wurtzite ZnO [P63mc], N on O's site next to interstitial H | HSE06 (remark: N_O–H_i(+4) may not be converged; shallow levels aren't counted) | highest stable charge 4 e
C [Fd-3m], Mg on C's site next to a vacancy of C | HSE06 (remark: shallow levels aren't counted) | highest stable charge 1 e
monoclinic HfO2 [P21/c], Ba on Hf's site next to Sc on Hf's site | HSE06 (remark: the host may rearrange around Ba_Hf–Sc_Hf(0); shallow levels aren't counted) | highest stable charge 0 e
α-Al2O3 [R-3c], germanium incorporated on the aluminum sublattice complexed with chlorine incorporated on the oxygen sublattice | HSE06 (remark: shallow levels aren't counted) | highest stable charge 2 e | lowest stable charge -2 e